Computed values

cubic Ba2YAsO6 in Fm-3m was studied in SOGGA (remark: without LO-TO splitting), where its highest-frequency Γ mode without LO–TO splitting equals 746 1/cm.
AlSiP in P3m1 was studied in r2SCAN (remark: without LO-TO splitting), where its highest-frequency Γ mode without LO–TO splitting equals 500 1/cm.
Within r2SCAN, rhombohedral Sc2GaAl2N5 in R3m (lattice fixed to that of Sc2InAl2N5) (remark: without LO-TO splitting) is found to have a highest-frequency Γ mode without LO–TO splitting of 701 1/cm.
Within r²SCAN+D3(BJ), YHf2TaO8 in I-4m2 (remark: without LO-TO splitting) is found to have a highest-frequency Γ mode without LO–TO splitting of 911 1/cm.